Q: What does r2SCAN+rVV10 give for C8H16N2O2 (space group P21/c)?
A: The theoretical Eg (direct) is 4.51 eV.